Computed values

[HSE06 hybrid DFT] barium terbium palladium oxide BaTb2PdO5 (P4/mbm) (remark: doubtful): theoretical maximum bandgap in the neighbourhood of the Fermi energy = 3.911 eV
[DFT (PBEsol)] Ga6AlPAs6 (R3m): theoretical maximum bandgap in the neighbourhood of the Fermi energy = 0.681 eV, theoretical energy gap between occupied and unoccupied states = 0.681 eV